Simulation summary

compound & space group & case & functional & remark & workfunction [eV] \\
\hline
CrMoCN & P3m1 & (11-20) surface, 5.6 Å film & vdW-DF-cx & doubtful & 4.18 \\
orthorhombic Ta2NbSi6 & C222 & (001) surface plane, 19.8 Å thick film & DFT-PBEsol & - & 4.27 \\
Sb2SeTe2 & - & Te-site Bi (3-fold site) in a sheet, site fraction 1/14 & DFT-PBEsol & doubtful & 4.75 \\
TiMoN & I-4m2 & (100) surface, 6.4 Å film & DFT-PBE & - & 3.85 \\
TaSiC2 & - & (11-20) film, about 10 Å thick (on the ordered crystal's own axes) & r2SCAN+SOC & - & 4.03 \\
tetragonal NiSe (nickel(II) selenide) & P4/nmm & freestanding sheet, 4 monolayers & optB86b-vdW & - & 5.04 \\
tetragonal Ni3Zn2Ga & P4/mmm & (110) surface plane, 5.9 Å thick film & DFT (LDA) & - & 4.84 \\
TaNbC2 & R-3m & (010) surface, 7.9 Å film & DFT-PBEsol & - & 3.99 \\
tetragonal FeTa2O6 (iron(II) tantalate) & P4_2/mnm & (100) surface plane, 7.2 Å thick film & DFT-PBEsol & - & 5.21 \\
B2 NiMn & Pm-3m & (110) surface, 8.1 Å film & DFT-PBEsol & - & 4.69 \\
PtPdSi & I-4m2 & (100) surface, 12.1 Å film & r2SCAN+rVV10 & - & 5.09 \\
LaAc3 & - & film with its surfaces parallel to the (111) planes, approximately 9 Å thick, with Ag on the outermost Ac sites & DFT-PBEsol & - & 3.15 \\